Computed values

zinc-blende gallium arsenide, Ga-O pair (Ga_{As}–O_{As}), charge 0, spin 1/2, about C1 symmetry, nucleus: As with 4 Ga at 2.45 to 2.50 Å, 4.04 Å from the atom with the most spin
functional: DD-PBE0 on HSE06 geometries
remark: the isotropic part lacks core polarization
⁷⁵As isotropic hyperfine coupling constant a_iso: 58.3 MHz
⁷⁵As anisotropic HFCC (A∥ − A_iso)/2: 21.8 MHz